Computed values

With r²SCAN, we obtain for AcMg4In2 [R-3m] an optical absorption per unit volume of a small spherical particle in water between 400 and 700 nm of 11 μm²/μm³ and an optical absorption per unit volume of a small spherical particle in water between 700 and 1350 nm of 4.2 μm²/μm³.
With r²SCAN shifted to the HSE06 gap with spin–orbit coupling, we obtain for Pb(SeH)I [P6_3mc] a refractive index at 589 nm (E ⊥ c) of 2.99 and a refractive index along the c axis at 589 nm of 2.62.